First-principles data

r²SCAN+rVV10 predicts that the reaction [CH3O3S]* + HfCp(NMe2)3 → NMe2* + [CH3O3S]Hf(C5H5)(NMe2)2* (HfCp(NMe2)3 = (cyclopentadienyl)tris(dimethylamido)hafnium) at a full inhibitor layer of methanesulfonic acid (bound by MeSO3H → CH3SO3* + ½ H2; 5.7 per nm²) on clean Ru(0001) surface (A = 1.57 nm² per cell) (remark: not checked against measurements; from a constrained structure, not a true saddle) has a transition-state energy (relative to the separated reactants) of 5.90 eV and an activation barrier (from the adsorbed state) of 6.67 eV.
optB88-vdW//r²SCAN+rVV10 predicts that the reaction [C4H9S]* + Ru(EtCp)(dmpd) → dmpd* + [C4H9S]Ru(EtCp) (Ru(EtCp)(dmpd) = (2,4-dimethylpentadienyl)(ethylcyclopentadienyl)ruthenium) at a full inhibitor layer of butanethiol (bound by BuSH → C4H9S* + ½ H2; 5.6 per nm²) on bare TiN(100) slab (A = 1.78 nm² per cell) (remark: not checked against measurements; from a constrained structure, not a true saddle; the reference layer relaxed to a lower form) has a transition-state energy (relative to the separated reactants) of 7.95 eV and an activation barrier (from the adsorbed state) of 8.57 eV.
RPBE//r²SCAN+rVV10 gives the etch step (*O)3ZrF + HF(g) → (*O)2ZrF2···*OH (HF adding across the Zr-O back bond; Zr in place of the reacting Si atom) on hydroxylated α-cristobalite SiO₂(101) (4.9 OH/nm², single silanols) (simulation cell of 1.63 nm²) (remark: r2SCAN+rVV10 missed its lab check on barriers; a lower path may exist) a transition-state energy (relative to the separated reactants) of -0.02 eV and a reverse barrier of 0.37 eV.
optB88-vdW//r²SCAN+rVV10 gives the reaction [C2H5O]* + Ru(tmm)(CO)3 → [C2H5O]Ru(tmm)(CO)2* + CO (Ru(tmm)(CO)3 = tricarbonyl(trimethylenemethane)ruthenium) at a full inhibitor layer of ethanol (bound by EtOH + OH* → C2H5O* + H2O; 5.4 per nm²), less one molecule per cell, on amorphous Al2O3 with 7.2 OH per nm² (1.11 nm² cell) (remark: not checked against measurements; a spectator ligand has slipped on or left its metal; from a constrained structure, not a true saddle; one patch of a glass that a learned potential made; the slab has a lower form; the true top may be higher) a transition-state energy (relative to the separated reactants) of 1.29 eV and an activation barrier (from the adsorbed state) of 2.22 eV.
r²SCAN on r²SCAN+rVV10 geometries predicts that the reaction As-As + H2O → As-OH + H-As of one molecule with one As-As bond in amorphous As2Se3 (at one 2.57 Å bond picked for a low transition state and for a low product, with the attacked As bonded to 2 Se and 1 As, and the leaving As to 2 Se and 1 As at angles of 97° and 98° to the bond) (remark: barely checked against measurements; a learned potential made the glass; probably about 0.2 eV too low, to judge by coupled cluster on molecules; a higher saddle may lie on the way) has a transition-state energy (relative to the free gas and the empty glass) of 1.08 eV and an activation barrier (from the molecule's lowest state beside the bond) of 1.23 eV.
optB88-vdW//r²SCAN+rVV10 predicts that the reaction WCl5 → WCl5* (between the inhibitors) at a full inhibitor layer of butanethiol (bound by BuSH → C4H9* + S* + ½ H2; 2.7 per nm²) on clean W(110) surface (A = 1.48 nm² per cell) (remark: not checked against measurements; the inhibitors move aside, over an unknown barrier; the top may be a constrained point on the way into the layer) has a transition-state energy (relative to the separated reactants) of -1.20 eV.
HSE06-D3(BJ)//r²SCAN+rVV10 gives the reaction O-H* + HfI4 → O-HfI3* + HI at a full inhibitor layer of butylphosphonic acid (bound by BuPO3H2 + OH* → PC4H10O3* + H2O; 3.3 per nm²) on amorphous HfO₂ surface with an OH density of 6.7 nm⁻² (A = 1.19 nm² per cell) (remark: not checked against measurements; from a constrained structure, not a true saddle; one patch of a glass that a learned potential made; the true top may be higher) a transition-state energy (relative to the separated reactants) of 0.11 eV, an activation barrier (from the adsorbed state) of 0.96 eV and a shift of the transition-state energy by the inhibitor (inhibited less uninhibited surface, each at its best site) of 2.72 eV.
rev-vdW-DF2//r²SCAN+rVV10 predicts that the reaction Hf(NMe2)4 → Hf(NMe2)3* + NMe2* (Hf(NMe2)4 = tetrakis(dimethylamido)hafnium) at a full inhibitor layer of acetylacetone (enol) (bound by Hacac → C5H7O2* + ½ H2; 2.7 per nm²), less one molecule per cell, on clean Cu(111) surface (A = 1.48 nm² per cell) (remark: not checked against measurements; the inhibitors move aside, over an unknown barrier) has a transition-state energy (relative to the separated reactants) of 0.33 eV, an activation barrier (from the adsorbed state) of 1.12 eV and a reaction energy (from the separated reactants to the adsorbed products) of 0.31 eV.
ωB97M-V//r²SCAN+rVV10 gives the reaction Mo(cht)(CO)3 → Mo(cht)(CO)2* + CO (Mo(cht)(CO)3 = tricarbonyl(cycloheptatriene)molybdenum) at a full inhibitor layer of butanal (bound by butanal → C4H8O*; 0.9 per nm²) on amorphous Si3N4 with 4.3 NH2 and 4.3 NH per nm² (1.16 nm² cell) (remark: not checked against measurements; an unconfirmed saddle; its edge-sharing tetrahedra may be unusually reactive; one patch of a glass that a learned potential made; the slab has a lower form) a transition-state energy (relative to the separated reactants) of 0.45 eV, an activation barrier (from the adsorbed state) of 1.43 eV and a shift of the transition-state energy by the inhibitor (inhibited less uninhibited surface, each at its best site) of -0.09 eV.
optB88-vdW//r²SCAN+rVV10 predicts that the reaction [C4H9O3P]H* + Mo(NtBu)2(NMe2)2 → [C4H9O3P]Mo(NtBu)2(NMe2)* + HNMe2 (Mo(NtBu)2(NMe2)2 = bis(tert-butylimido)bis(dimethylamido)molybdenum) at a full inhibitor layer of butylphosphonic acid (bound by BuPO3H2 → PC4H10O3* + ½ H2; 5.9 per nm²) on bare Mo(110) (1.54 nm² cell) (remark: not checked against measurements; from a constrained structure, not a true saddle) has a transition-state energy (relative to the separated reactants) of 5.54 eV and an activation barrier (from the adsorbed state) of 6.37 eV.
r²SCAN+rVV10 predicts that the reaction O-H* + MoO2(acac)2 → O-MoO2(acac)* + Hacac (MoO2(acac)2 = bis(acetylacetonato)dioxomolybdenum) on amorphous TiO₂ surface with an OH density of 4.1 nm⁻² (A = 1.46 nm² per cell) (remark: this method missed its lab check on barriers; a lower path may exist; one patch of a glass that a learned potential made; the saddle may be that of another motion) has a transition-state energy (relative to the separated reactants) of -0.90 eV.
r²SCAN+rVV10 predicts that the reaction O-H* + Hf(NMe2)4 → O-Hf(NMe2)3* + HNMe2 (Hf(NMe2)4 = tetrakis(dimethylamido)hafnium) at a full inhibitor layer of aniline (bound by aniline + OH* → C6H6N* + H2O; 3.6 per nm²), less one molecule per cell, on native oxide of Co metal (wurtzite CoO(0001) model, 5.7 bridging OH groups per nm²) (A = 1.40 nm² per cell) (remark: not checked against measurements; the reference layer relaxed to a lower form) has a transition-state energy (relative to the separated reactants) of 0.04 eV and an activation barrier (from the adsorbed state) of 1.06 eV.
rev-vdW-DF2 on r²SCAN+rVV10 geometries predicts that the reaction Si-C + HF → Si-F + H-C of one molecule with one Si-C bond in amorphous SiOCN with 11% H (modelled as Si40O40N18C10H14) (at one 1.84 Å bond picked as typical, with the attacked Si bonded to 1 O and 3 C, and the leaving C to 2 H and 2 Si at angles of 105°, 109° and 114° to the bond) (remark: barely checked against measurements; the glass is a bond-switching model; probably about 0.2 eV too low, to judge by coupled cluster on molecules) has a transition-state energy (relative to the free gas and the empty glass) of 1.51 eV and an activation barrier (from the molecule's lowest state beside the bond) of 0.89 eV.
rev-vdW-DF2//r²SCAN+rVV10 gives the reaction Ru(tmm)(CO)3 → Ru(tmm)(CO)2* + CO (Ru(tmm)(CO)3 = tricarbonyl(trimethylenemethane)ruthenium) at a full inhibitor layer of bis(dimethylamino)dimethylsilane (bound by SiMe2(NMe2)2 + H* → SiC4H12N* + C2H7N; 2.3 per nm²) on hydroxylated m-ZrO₂(1̄11) with 4.5 × 10¹⁴ bridging OH/cm² (A = 1.33 nm² per cell) (remark: not checked against measurements; from a constrained structure, not a true saddle; the reference layer relaxed to a lower form) a transition-state energy (relative to the separated reactants) of 5.63 eV, an activation barrier (from the adsorbed state) of 5.95 eV and a shift of the transition-state energy by the inhibitor (inhibited less uninhibited surface, each at its best site) of 4.70 eV.
PBE0-D3(BJ) on r²SCAN+rVV10 geometries predicts that the reaction Si-CH3 + HF → Si-F + CH4 of one molecule with one Si-CH3 bond in low-k organosilicate glass (SiCOH) with a 2:3 CH3:Si ratio (Si₂₇C₁₈O₄₅H₅₄ supercell) (for one 1.83 Å Si–C bond selected for low transition-state energy, attacked Si coordinated by 3 O and 1 C, leaving C by 3 H and 1 Si, at 109°, 110° and 113° to the breaking bond) (remark: barely checked against measurements; the glass is a bond-switching model; probably about 0.2 eV too low, to judge by coupled cluster on molecules) has a transition-state energy (relative to the free gas and the empty glass) of 1.52 eV and an activation barrier (from the molecule's lowest state beside the bond) of 1.82 eV.